{"compound": "HfTaC", "space_group": "P3m1, trigonal", "method": "PET-MAD-S 1.6 (machine-learned potential)", "remark": "doubtful: the cell is unstable against strain in DFT", "elastic stiffness constant C44 [GPa]": 76.01, "Poisson's ratio (Hill)": 0.263, "polycrystalline longitudinal elastic wave velocity vl [km/s]": 4.908, "polycrystalline transverse sound velocity [km/s]": 2.782, "Debye temperature ΘD from the average sound velocity [K]": 374.9}
{"compound": "α-potassium bifluoride", "space_group": "I4/mcm, tetragonal", "system": "P = 8 GPa", "method": "PET-OMAD-S (machine-learned potential)", "elastic stiffness constant C44 [GPa]": 7.90, "Poisson's ratio (Hill)": 0.400, "polycrystalline longitudinal elastic wave velocity vl [km/s]": 5.370, "polycrystalline transverse sound velocity [km/s]": 2.196, "Debye temperature ΘD from the average sound velocity [K]": 331.0}
{"compound": "B11 TiAu", "method": "PET-OMAD-S (machine-learned potential)", "elastic stiffness constant C44 [GPa]": 101.5, "Poisson's ratio (Hill)": 0.300, "polycrystalline longitudinal elastic wave velocity vl [km/s]": 4.412, "polycrystalline transverse sound velocity [km/s]": 2.357, "Debye temperature ΘD from the average sound velocity [K]": 308.5}
{"compound": "ordered W0.5Mo0.5GeSi", "space_group": "P4mm, tetragonal", "method": "MACE-MPA-0 (machine-learned potential)", "elastic stiffness constant C44 [GPa]": 135.1, "Poisson's ratio (Hill)": 0.205, "polycrystalline longitudinal elastic wave velocity vl [km/s]": 6.606, "polycrystalline transverse sound velocity [km/s]": 4.025, "Debye temperature ΘD from the average sound velocity [K]": 543.5}
{"compound": "ordered AlP0.75As0.25", "space_group": "R3m, rhombohedral", "method": "PET-MAD-S 1.6 (machine-learned potential)", "elastic stiffness constant C44 [GPa]": 39.98, "Poisson's ratio (Hill)": 0.253, "Vickers hardness HV from an empirical formula [GPa]": 6.853, "polycrystalline longitudinal elastic wave velocity vl [km/s]": 7.110, "polycrystalline transverse sound velocity [km/s]": 4.090, "Debye temperature ΘD from the average sound velocity [K]": 489.4}
{"compound": "Ag3Cu3Sn2", "space_group": "P-6m2", "method": "MACE-MPA-0 (machine-learned potential)", "elastic stiffness constant C44 [GPa]": 27.02, "Poisson's ratio (Hill)": 0.368, "polycrystalline longitudinal elastic wave velocity vl [km/s]": 3.430, "polycrystalline transverse sound velocity [km/s]": 1.565, "Debye temperature ΘD from the average sound velocity [K]": 204.0}
{"compound": "AgNiAl3", "space_group": "P3m1", "method": "PET-OMat-S (machine-learned potential)", "elastic stiffness constant C44 [GPa]": 61.30, "Poisson's ratio (Hill)": 0.256, "polycrystalline longitudinal elastic wave velocity vl [km/s]": 6.067, "polycrystalline transverse sound velocity [km/s]": 3.474, "Debye temperature ΘD from the average sound velocity [K]": 459.1}
{"compound": "PbCdSe2", "space_group": "R-3m, rhombohedral", "method": "PET-OMAD-S (machine-learned potential)", "elastic stiffness constant C44 [GPa]": 28.98, "Poisson's ratio (Hill)": 0.316, "polycrystalline longitudinal elastic wave velocity vl [km/s]": 3.364, "polycrystalline transverse sound velocity [km/s]": 1.746, "Debye temperature ΘD from the average sound velocity [K]": 198.4}
{"compound": "fcc lithium", "experiment": "Li (bcc, Im-3m): Poisson's ratio = 0.36 (298 K)", "method": "PBEsol", "elastic stiffness constant C44 [GPa]": 11.42, "Poisson's ratio (Hill)": 0.318}
{"compound": "Cd2MgS3", "space_group": "P3m1", "method": "PET-OMAD-S (machine-learned potential)", "elastic stiffness constant C44 [GPa]": 14.51, "Poisson's ratio (Hill)": 0.370, "polycrystalline longitudinal elastic wave velocity vl [km/s]": 4.495, "polycrystalline transverse sound velocity [km/s]": 2.042, "Debye temperature ΘD from the average sound velocity [K]": 237.6}
{"compound": "SrAlSiH", "space_group": "P3m1, trigonal", "method": "PET-OMAD-S (machine-learned potential)", "elastic stiffness constant C44 [GPa]": 43.62, "Poisson's ratio (Hill)": 0.192, "polycrystalline longitudinal elastic wave velocity vl [km/s]": 5.714, "polycrystalline transverse sound velocity [km/s]": 3.529, "Debye temperature ΘD from the average sound velocity [K]": 439.2}
{"compound": "CaWO4", "space_group": "I41/a", "experiment": "C44 = 34 GPa (single crystal, 293 K), Poisson's ratio = 0.293 (tetragonal, 295 K, Hill average of single-crystal elastic constants), longitudinal speed of sound = 4.616 km/s (tetragonal, 293 K, Hill average of measured adiabatic single-crystal elastic constants), transverse speed of sound = 2.466 km/s (tetragonal, 293 K, Hill average of single-crystal elastic constants), Debye temperature = 348.1 K (tetragonal, 295 K, from elastic constants, Hill average of measured adiabatic single-crystal elastic constants)", "method": "PBEsol", "elastic stiffness constant C44 [GPa]": 28.00, "maximum phonon frequency at Γ (simulation cell) [cm-1]": 902.9, "Poisson's ratio (Hill)": 0.342, "polycrystalline longitudinal elastic wave velocity vl [km/s]": 4.394, "polycrystalline transverse sound velocity [km/s]": 2.151, "Debye temperature ΘD from the average sound velocity [K]": 307.1}